Task: estimate the PBEsol result for Ru2Rh (P-3m1, #164).
Answer: phonon-limited basal-plane resistivity at 300 K 7.248 μΩ cm, ρph(300 K) along c 12.90 μΩ cm, EPC constant λ 0.571 and electronic mean free path ℓ at 300 K 6.176 nm

Q: What does r2SCAN give for KAu2 (P6/mmm, #191)?
A: The phonon-limited basal-plane resistivity at 300 K is 8.436 μΩ cm, the ρph(300 K) along c is 160.7 μΩ cm, the EPC constant λ is 0.263 and the electronic mean free path ℓ at 300 K is 18.93 nm.